DFT results

the step NH₃* + I* → NH₂* + HI* on Mo(110) with a preadsorbed I coverage of 6.2 nm⁻² (cell cross-section 1.12 nm^2) was studied in harmonic transition-state theory on r2SCAN+rVV10//rev-vdW-DF2 (remark: the same calculation in rev-vdW-DF2 missed its lab check on clean surfaces' barriers; the barrier may be too high, as the path starts above the reactants' lowest state), where its log10 of the forward rate constant in site⁻¹ s⁻¹ at 200 °C and unit coverages equals -6.6, its log10 of the forward rate constant in site⁻¹ s⁻¹ at 300 °C and unit coverages equals -3.2, its log10 of the forward rate constant in site⁻¹ s⁻¹ at 400 °C and unit coverages equals -0.8 and its log10 of the reverse rate constant in s⁻¹ at 300 °C, per site at unit coverages equals 10.6. the conversion of adsorbed CH₃OH to adsorbed CH₂OH plus adsorbed hydrogen on Rh(111) covered beforehand by 1.3 hfac per nm² (1.57 nm² cell, hfac: hexafluoroacetylacetonate) was studied in harmonic transition-state theory on RPBE//rev-vdW-DF2, where its log₁₀ of the forward rate constant kf (s⁻¹) at 200 °C equals 3.9, its log₁₀ of the forward rate constant kf (s⁻¹) at 300 °C equals 5.5, its log₁₀ of the forward rate constant kf (s⁻¹) at 400 °C equals 6.5 and its log10 of the reverse rate constant in s⁻¹ at 300 °C, per site at unit coverages equals 7.1. CH₂C* dissociation to CHC* + H* at the (100) surface of iridium was studied in harmonic transition-state theory on rev-vdW-DF2 (remark: this method missed its lab check on barriers), where its log₁₀ of the forward rate constant kf (s⁻¹) at 200 °C equals 9.7, its log₁₀ of the forward rate constant kf (s⁻¹) at 300 °C equals 10.2, its log₁₀ of the forward rate constant kf (s⁻¹) at 400 °C equals 10.6 and its log10 of the reverse rate constant in s⁻¹ at 300 °C, per site at unit coverages equals 6.2. Within harmonic transition-state theory on optB88-vdW//rev-vdW-DF2, the reaction N2O* → N2* + O* on Ru(0001) precovered with 1.9 chd per nm² (1.59 nm² cell, chd: 1,3-cyclohexadiene) (remark: the same calculation in rev-vdW-DF2 missed its lab check on clean surfaces' barriers) is found to have a log₁₀ of the forward rate constant kf (s⁻¹) at 200 °C of 12.1, a log₁₀ of the forward rate constant kf (s⁻¹) at 300 °C of 12.3, a log₁₀ of the forward rate constant kf (s⁻¹) at 400 °C of 12.5, a log10 of the reverse rate constant in s⁻¹ at 300 °C, per site at unit coverages of -13.4 and a log10 of the probability of reaction per impinging gas molecule at 300 °C, provided the layer does not block it of 0.0.